First-principles data

crystal, space group, case, functional, result, experiment
trigonal Bi₂SbS₃, P-3m1, -, WC, density of states within about 0.2 eV of the Fermi level 0.527 states/eV per atom, -
t-ZrO₂, -, +1.5% biaxial strain in the (110) plane, GGA-PBE, lowest optical phonon at the zone centre (negative if imaginary) 45.24 cm⁻¹; mean electronic relative permittivity 5.453; long-wavelength refractive index (mean over directions) 2.335, "ZrO2 (tetragonal, P42/nmc): refractive index = 2.05 (film, visible region, approximate); unstrained ZrO2 (tetragonal, P42/nmc): electronic permittivity = 4.9 (average over directions)"